First-principles data

- Sc8Se in P-62m: HSE06 DOS near EF (about ±0.4 eV) 0.729 states/eV per atom
- Mo4 Se10 Ta1 in P1, triclinic, 2D form, 1 monolayer: r2SCAN+D3(BJ) energy of cleavage 0.50 J/m²
- (100) Ga1 Ge1 Pt2 Sr1 surface in P4/nmm, tetragonal, film thickness 8.6 Å: PBEsol surface energy 0.99 J/m²
- V4CrMn3 in P4/mmm, (110) surface, 4.0 Å film: HSE06 (remark: doubtful: it includes the strain energy of another functional's geometry) surface energy 3.65 J/m²
- As1 Ca2 N1 Zn1 in P2_1/m, monoclinic: M06-2X theoretical bandgap energy 3.81 eV
- Bi3 O6 Sc1 in P2_1/c, monoclinic, neutral point defect V_Sc, 40 atoms/cell: r2SCAN average displacement of first-nearest-neighbor atoms away from the defect site 0.222 Å, greatest distance moved by any host atom 0.513 Å
- VPt3 in P63/mmc, (0001) surface, 8.9 Å film: r2SCAN work function φ 5.35 eV
- Ti2MoC3 in Pnma: r2SCAN+rVV10 DOS near EF (about ±0.4 eV) 0.329 states/eV per atom
- (100) Ge2 Si1 surface in P2/m, monoclinic, 10.3-Å-thick slab passivated with hydrogen: LDA valence band maximum below the vacuum level 4.62 eV
- Fe2P2O7 in C2/m, (010) surface, 8.0 Å film: HLE16 net magnetization 0.73 Bohr magnetons per atom
- (10-11) beta-thorium disilicide surface, film thickness 10.7 Å: r2SCAN+SOC theoretical bandgap energy 0.00 eV [expt.: bulk ThSi2 (β, P6/mmm): band gap 0 eV (a metal, no gap)]
- (11-20) Ac1 Cu1 F6 surface in R-3m, rhombohedral, film thickness 10.7 Å: HSE06 EA 7.36 eV
- Mg1 Pb3 Se2 Te2 in R3m, rhombohedral, point defect Sb_Se (next to 3 Mg and 3 Pb), on 1 of 8 sublattice sites: HSE06 (remark: doubtful) net spin magnetisation per cell 0.250 μB, max. atomic spin moment ms 0.076 μB
- (110) Pb4 Se5 Sn1 surface in C2/m, monoclinic, film thickness 8.1 Å: HISS+SOC EA 3.82 eV
- Janus SnSSe, 2D form, 1 monolayer: HSE06@PBE theoretical minimum direct band gap 2.169 eV
- Mg6Ga2N in Fm-3m, (111) surface, 9.9 Å film: HSE06 work function φ 3.74 eV
- (100) Cu2 Mn1 Ni1 surface in I-4m2, tetragonal, film thickness 7.2 Å: PBEsol theoretical bandgap energy 0.00 eV
- (110) Mo1 Nb2 W2 surface in Fmm2, orthorhombic, film thickness 9.1 Å: vdW-DF3-opt2 theoretical bandgap energy 0.00 eV
- Ba2 O6 Ru1 Ta1 in P4/mmm, tetragonal, point defect P_O (next to 2 Ta), on 1 of 24 sublattice sites: HISS DOS near EF (about ±0.4 eV) 0.097 states/eV per atom, spin polarization P close to the Fermi level -77.73 %, net spin magnetisation per cell 5 μB, max. atomic spin moment ms 0.864 μB
- Al4 Cu4 La3 in I-42m, tetragonal, point defect Au_Cu, on 1 of 12 sublattice sites: HSE12 DOS near EF (about ±0.4 eV) 0.380 states/eV per atom
- Ga1 Pt2 Si1 Y1 in P4/nmm, tetragonal: PBEsol (remark: without LO-TO splitting) ω_max(Γ) 423 1/cm
- Ga1 Ir7 in Fm-3m, cubic, point defect Zn_Ga, on 1 of 4 sublattice sites: r2SCAN unit-cell edge length a 7.680 Å, average of the 12 shortest interatomic distances from the doping site 2.719 Å, volumetric strain based on volume per atom -0.116 %
- At3 In1 in C2/m, monoclinic, 2D form, 2L: HSE06+D3 (remark: doubtful) conduction-band effective mass 0.25 m₀
- La2 O9 Si1 Ti2 in C2/m, monoclinic, point defect Ca_La (19-fold site), on 1 of 4 sublattice sites: PBEsol substitution energy 4.00 eV
- (110) pyrite-type lead(IV) oxide surface, film thickness 3.8 Å: WC theoretical minimum direct band gap 0.852 eV
- Bi1 La4 N1 P2 in Cmcm, orthorhombic: PBEsol unit-cell edge length a 4.181 Å, b 14.64 Å, c 14.61 Å, ρ 6.243 g/cc, average distance from each atom to its closest neighbor 2.686 Å, avg. distance from Bi to its 6 NNs 3.446 Å
- Zn3SSeTe in Imm2, Cl substituting for Se, 1 in 5: PBEsol substitution energy 1.19 eV
- Ge1 O6 Pd2, point defect F_O (next to 2 Ge and 1 Pd) in a sheet, on 1 of 30 sublattice sites: PBEsol valence band maximum below the vacuum level 6.81 eV
- Hf1 O8 Ta1 Ti1 Zr1 in P2, monoclinic: optPBE-vdW net magnetization 0.08 Bohr magnetons per atom
- (11-20) As4 B1 Ga2 In1 surface in R3m, rhombohedral, film thickness 3.9 Å: HSE03 theoretical minimum direct band gap 2.152 eV
- Al6 Co2 Ni1 Rh2 Ru1 in Pmm2, orthorhombic: MACE-MPA-0 (machine-learned potential) volume 12.7 Å³ per atom
- Bi2 Pd2 Sr1 in P-1, triclinic: BEEF-vdW DOS near EF (about ±0.4 eV) 0.477 states/eV per atom